First-principles data

Fe6PtNi [Fm-3m, cubic], biaxially strained by +0.75% in the (110) plane / DFT (PBEsol) (remark: doubtful) / density of states within about 0.2 eV of the Fermi level: 1.117 states/eV per atom / spin polarisation near the Fermi level: -53.33 %
MoPdNi2Ge2 [P4mm, tetragonal] / DFT (PBEsol) / density of states within about 0.2 eV of the Fermi level: 0.854 states/eV per atom
Fe3Co2Al3 [R3m, rhombohedral], external pressure of 3 GPa / BEEF-vdW / density of states within about 0.2 eV of the Fermi level: 0.647 states/eV per atom / spin polarisation near the Fermi level: 24.36 % / largest spin moment on one atom: 2.430 μB
Zr3Rh2PdAlIn2 [Amm2, orthorhombic], +2% equibiaxial strain in (001), other strain components zero / BEEF-vdW / density of states within about 0.2 eV of the Fermi level: 0.576 states/eV per atom
CuMoFe2Pt4 [P4/mmm, tetragonal], biaxially strained by -0.75% in the (001) plane / TM / density of states within about 0.2 eV of the Fermi level: 0.587 states/eV per atom / spin polarisation near the Fermi level: -11.68 % / largest spin moment on one atom: 2.968 μB
Y2PdAu3Ga4 [P-4m2] / DFT-LDA / density of states within about 0.2 eV of the Fermi level: 0.486 states/eV per atom
TiFeAs [P-62m, hexagonal] / DFT (r2SCAN) (remark: doubtful: a missing or small moment may come from starting with too little spin, or none) / density of states within about 0.2 eV of the Fermi level: 0.743 states/eV per atom
Fe3Co [Immm, orthorhombic], +4.5% equibiaxial strain in (010), other strain components zero / BEEF-vdW / density of states within about 0.2 eV of the Fermi level: 0.500 states/eV per atom / mean Fermi velocity: 4.388 10⁵ m/s / spin polarisation near the Fermi level: -41.45 % / largest spin moment on one atom: 2.766 μB